## SiH3SiH2SiH2 adsorbed on Ni/Si-terminated NiSi(111) precovered with 1.9 (EtCp) per nm², 1.54 nm² surface supercell
r2SCAN+rVV10//rev-vdW-DF2 results
remark: the same calculation in rev-vdW-DF2 missed its lab check on clean surfaces
formation energy relative to SiH4(g) and H2(g): -1.10 eV

## Al(N(CH3)2)(EtCp) adsorbed on Al-terminated Ni2Al3(10-11)
r2SCAN+rVV10//rev-vdW-DF2 results
remark: the same calculation in rev-vdW-DF2 missed its lab check
formation energy referenced to solid Al and gas-phase CH4, NH3 and H2: 7.42 eV

## atom of hydrogen bound to the silicon-terminated (10-12) face of TaSi2 already covered with 7.9 CH3O units per square nanometer, 1.53 nm² surface supercell
RPBE//rev-vdW-DF2 results
remark: the same calculation in rev-vdW-DF2 missed its lab check on clean surfaces; the surface itself rearranges; the layer rearranges into a lower form than its reference; the layer has a lower arrangement that the search missed; the search may have missed a lower arrangement of the layer; may include a further rebuilding of the surface
formation energy with H2(g) as the reference state: -0.19 eV
coverage-induced change in adsorption energy from the clean surface (positive if weaker): 0.03 eV

## V_As close to the interface of Al2O3 and As-terminated GaAs(001), 3.6 Å into the GaAs from interface 1, the upper As-terminated (001) face of GaAs against Al2O3, at a site bonded to 4 Ga, Fermi level at the VBM of GaAs, against grey As
DFT-HSE06 results
remark: one site in one model; not checked against measurements
formation energy, charge state +3: 2.72 eV
formation energy, charge state +2: 2.95 eV

## NH2NH adsorbed on Ir(111) precovered with 1.2 (EtCp) per nm², 1.61 nm² cell
RPBE//rev-vdW-DF2 results
remark: the same calculation in rev-vdW-DF2 missed its lab check on clean surfaces
formation energy relative to NH3(g) and H2(g): 1.78 eV

## Si-terminated HfSi(210) (lattice constants b < c < a) with adsorbed Hf(CH3O)
rev-vdW-DF2 results
remark: this method missed its lab check
formation energy referenced to solid Hf and gas-phase CH4, H2O and H2: 0.11 eV

## CHOH/Rh(100)
rev-vdW-DF2 results
remark: this method missed its lab check
E_form (ref. CH4(g), H2O(g), H2(g)): 0.92 eV

## Cl_O in amorphous In-Ga oxide (In:Ga = 1:5), at an O site with original Ga–O bond lengths of 1.83, 1.95 and 1.95 Å, E_F at the CBM, referenced to ½Cl2 and ½O2
DFT-HSE06 results
remark: a learned potential made the glass; not checked against measurements; one site in one model; includes a lasting rearrangement of the glass
formation energy of the defect in the +1 charge state: 2.04 eV

## Ru(Me-amd)(CO)2 adsorbed on Al/Ru-terminated RuAl(110), Me-amd: N,N'-dimethylacetamidinate
optB88-vdW//rev-vdW-DF2 results
remark: the same calculation in rev-vdW-DF2 missed its lab check
E_f [Ru(s)/CH4(g)/NH3(g)/H2O(g)/H2(g) references]: 5.15 eV

## O interstitial near the interface of noncrystalline SiO2 on noncrystalline InGaZnO4 (model 2), on the amorphous SiO2 side of interface 2 at 1.1 Å, 1 In + 1 O neighbours in the +1 state and 3 In in the -2 state, Fermi level at the valence-band maximum of amorphous InGaZnO4, isolated O2 molecules as reservoir
HISS results
remark: one site in one model; includes a wider rearrangement of the stack; the defect moves or rebonds away from this site; not converged with the cell's size; not checked against measurements
formation energy, charge state -1: 4.20 eV

## interstitial hydrogen in amorphous indium tungsten oxide (In:W = 5:1), averaged over sites, E_F = CBM, ½H2 reference
DD-PBE0 results
remark: a learned potential made the glass; not checked against measurements; single trapped electrons weren't searched, and may be lower in hybrids
formation energy of the defect in the +1 charge state: -0.24 eV
formation energy of the defect in the -1 charge state: -0.21 eV
q = -1 formation energy (hydride-only data for q = -1): 0.57 eV

## H-occupied O vacancy in amorphous In-Sn oxide with In:Sn = 5:1, averaged over sites, Fermi level at E_C, chemical potentials from ½O2 and ½H2
DFT-HSE06 results
remark: a learned potential made the glass; not checked against measurements
formation energy of the defect in the +1 charge state: 2.44 eV